HfSnSe$_4$ [C2/m], nanosheet, 1 layer
functional: PBE+D3(BJ)
work function φ: 5.81 eV

VSn2S3Se3 [Cm], sheet, 1 layer
functional: PBE+D3(BJ)
work function φ: 5.62 eV